Computed values

r²SCAN gives Zr3AlC2 MAX phase a one-dimensional r.m.s. amplitude of vibration of zirconium atoms at 298 K of 0.053 Å, a one-dimensional r.m.s. amplitude of vibration of aluminum atoms at 298 K of 0.141 Å and a one-dimensional r.m.s. amplitude of vibration of carbon atoms at 298 K of 0.063 Å.

r²SCAN predicts that BaSrAg2Se2F2 (P4mm, no. 99) has a one-dimensional r.m.s. amplitude of vibration of silver atoms at 0 K of 0.051 Å, a one-dimensional r.m.s. amplitude of vibration of barium atoms at 0 K of 0.038 Å, a one-dimensional r.m.s. amplitude of vibration of strontium atoms at 0 K of 0.044 Å, a one-dimensional r.m.s. amplitude of vibration of selenium atoms at 0 K of 0.045 Å and a one-dimensional r.m.s. amplitude of vibration of fluorine atoms at 0 K of 0.065 Å.

r²SCAN gives NaYMgWO6 (P2_1, no. 4) (absolute temperature 600 K) a phononic part of the thermal conductivity of 2.5 W m-1 K-1, a phonon thermal conductivity of the isotopically pure crystal of 2.5 W m-1 K-1, a lattice thermal conductivity κL for 100 nm grains of 2.1 W m-1 K-1, a thermal diffusivity due to phonons of 0.75 mm²/s, a CV per unit volume of 3.36 MJ/(m³ K) and a mode-heat-capacity-weighted average anharmonic linewidth as a percentage of frequency of 5.3.

r²SCAN gives BaAl4O7 (C2/c, no. 15) (remark: without LO-TO splitting) an ω_max(Γ) of 979 cm^-1.

r²SCAN gives Ta4N5 (I4/m, no. 87) (absolute temperature 300 K) (remark: metallic, and in good metals electrons carry most of the heat; the lattice part leaves out scattering by electrons, so may be too high) an electronic contribution to the thermal conductivity at 300 K (Wiedemann–Franz law) of 9.4 W m-1 K-1, a lattice contribution to the thermal conductivity parallel to a of 15 W m-1 K-1, a LTC along the b-axis of 15 W m-1 K-1 and a phonon thermal conductivity parallel to c of 23 W m-1 K-1.

r²SCAN gives CuCrHfS4 (Imma) (at 300 K) a median free path of the heat carriers of 130 nm, a median phonon group velocity (heat-carrying modes) of 2.5 km s⁻¹ and a τ_median of heat-conducting phonons of 50 ps.

HSE06 + spin-orbit coupling gives Ag2GeP2 (I-42d, no. 122) an intrinsic Seebeck coefficient at 300 K with DOS scattering of 120 μV K⁻¹, an intrinsic Seebeck coefficient at 600 K with DOS scattering of 33 μV K⁻¹ and an intrinsic Seebeck coefficient at 900 K with DOS scattering of -4 μV K⁻¹.

r2SCAN+U predicts that CrWF6 (R-3, no. 148) (absolute temperature 600 K) has a κL along a in a single 100 nm grain of 3.2 W m-1 K-1, an intragranular κ_lat along the b axis (grain size 100 nm) of 3.2 W m-1 K-1 and a κL ∥ c (within one 100 nm grain) of 4.2 W m-1 K-1.